[r2SCAN] Ga₃Al₅N₈ (space group C222): electron effective mass = 0.35 m_e
[LAK] ScY₃O₆ (space group R-3): electron effective mass = 0.57 m_e
[r2SCAN] TiHfPb₂O₆ (space group Fm-3m) (remark: doubtful): electron effective mass = 0.85 m_e
[PBEsol] MgZrO3 (space group P4mm): electron effective mass = 0.43 m_e
[PBEsol] Bi₂Si₃O₉ (space group P6₃/m), -1.5% (10-10) biaxial strain: electron effective mass = 0.89 m_e
[LMBJ] Sn₂PbSrO₆ (space group P4₂/mcm): electron effective mass = 0.46 m_e
[SCAN] K2NiF4-type Ca₂GeO₄: electron effective mass = 0.43 m_e
[HSE06] CuLi₂AsS₄ (space group I-42m): electron effective mass = 0.46 m_e
[PBEsol] BiMnFr (space group P4/nmm): electron effective mass = 0.08 m_e
[GLLB-SC] Zn₂Cd₃Se₃TeS (space group Cm): electron effective mass = 0.10 m_e
[TASK] ZnHfO3 (space group R-3c): electron effective mass = 0.43 m_e
[r2SCAN+D3(BJ)] LaHBrI (space group P3m1): electron effective mass = 1.70 m_e
[WC] InAl₄P₂Sb₃ (space group Imm2), uniaxial [001] strain of +0.75% (remark: doubtful): electron effective mass = 0.38 m_e
[PBEsol] Fe₂Sr₂NaN₃ (space group C2/c), under uniaxial strain of -4.5% in the [100] direction, other dimensions fixed (remark: doubtful: the gap is so narrow that the bands may be inverted): electron effective mass = 2.49 m_e
[r2SCAN] TiMgS₃ (space group C2/c) (remark: doubtful): electron effective mass = 2.05 m_e
[PBEsol] Al₂Cd₃S₅Se (space group R3): electron effective mass = 0.22 m_e
[PBEsol] Rb3Ag3As2 (space group R-3m): electron effective mass = 0.30 m_e
[rVV10] NbLi₇O₆ (space group R3): electron effective mass = 2.54 m_e
[r2SCAN] Cu₂SrSiS₄ (space group P-42c) (remark: doubtful): electron effective mass = 0.30 m_e
[GLLB-SC] SnPb₅S₃Te₃ (space group P3m1) (remark: doubtful): electron effective mass = 0.17 m_e
[rev-vdW-DF2] PbSnSe2 (space group P-1) (remark: doubtful): electron effective mass = 0.12 m_e
[r2SCAN+D3(BJ)] C4Cl6 (space group C2/m), at 6 GPa (remark: doubtful: two programs disagree under rVV10): electron effective mass = 1.42 m_e
[TPSS] SiAsS₃ (space group C2/m): electron effective mass = 0.69 m_e
[PBEsol] HfPbS₃ (space group R3c), -2.4% (0001) biaxial strain: electron effective mass = 0.35 m_e
[rVV10] C₆H₁₃ClN₂ (space group Cmc2₁), pressurized to 3 GPa (remark: doubtful: two programs disagree under rVV10): electron effective mass = 1.05 m_e
[r2SCAN] Zn₃Cd₂MgTe₆ (space group Cm): electron effective mass = 0.12 m_e
[TASK] Nb₂Ca₃O₈ (space group R-3m) (remark: doubtful): electron effective mass = 1.86 m_e
[mBEEF] C₁₄H₈S₆ (space group P2₁/c): electron effective mass = 2.50 m_e
[r2SCAN] Hf₂N₂O (space group C2/m), +2% (001) biaxial strain: electron effective mass = 1.09 m_e
[PBEsol] TaLuS₄ (space group P2/c): electron effective mass = 1.24 m_e
[r2SCAN+D3(BJ)] CSe₂ (space group P4₂/mnm), pressurized to 0.5 GPa (remark: doubtful): electron effective mass = 0.89 m_e
[r2SCAN] MoSc₆O₁₂ (space group R-3) (remark: doubtful): electron effective mass = 4.58 m_e